DFT results

Calculations on interstitial O in NiAl in Pm-3m (another low site, O next to 2 Al and 4 Ni, 1.43 Å from the nearest ideal Al site) with r2SCAN (remark: not checked against measurements) yield an E − E_ref (no ZPE, ref. = most stable site in r2SCAN, with O adjacent to 2 Al + 2 Ni) of 0.02 eV.
Calculations on interstitial O (O_i) in Mo3Si in Pm-3n (other low-energy O position, 1 Si + 3 Mo coordination, distance to nearest ideal Si site 1.25 Å) with r2SCAN (remark: not checked against measurements) yield an E − E_ref (no ZPE, ref. = most stable site in r2SCAN, with O adjacent to 1 Si + 3 Mo) of 0.13 eV.
Calculations on interstitial C (C_i) in Ti2N in P42/mnm (another low-energy configuration, substitutional C on the N sublattice with the ejected N left off-lattice, C with 6 Ti and 1 N neighbors and 0.13 Å from the closest N site of the perfect crystal) with PBEsol on rescaled r2SCAN geometries (remark: not checked against measurements; the lowest interstitial has a host atom off its site, which may take a high barrier to reach) yield a relative energy (above r2SCAN's most stable site, which has C next to 6 Ti, host N displaced off the lattice sites; without zero-point energy) of 0.04 eV.
Calculations on interstitial O (O_i) in TiSi in Pnma (other low-energy O position, 4 Ti + 2 Si coordination, distance to nearest ideal Ti site 1.91 Å) with PBEsol on rescaled r2SCAN geometries (remark: not checked against measurements) yield an E − E_ref (no ZPE, ref. = most stable site in r2SCAN, with O adjacent to 1 Si + 3 Ti) of -0.05 eV.
With r2SCAN, we obtain for interstitial F in Mo3Al in Pm-3n (another low site, F next to 1 Al and 3 Mo, 1.47 Å from the nearest ideal Al site) (remark: not checked against measurements) an E − E_ref (no ZPE, ref. = most stable site in r2SCAN, with F adjacent to 1 Al + 3 Mo) of 0.08 eV.